Simulation summary

Crystal, Symmetry, Functional, Remark, E − E(P4/mmm ordering) [meV per atom]
Ba3CaS4, I4/mmm, GGA-PBEsol, -, -4.000
ordered ScAs₀.₅Sb₀.₅, "Imma, orthorhombic", AM05, doubtful: it includes the strain energy of another functional's geometry, -25.57